Computed values

Sc₃In₃ZrSe₈ (R3̄m) by PET-OMAD-S+D3(BJ) (machine-learned potential) → min. optical phonon freq. at Γ (imag. as negative) 44.87 cm-1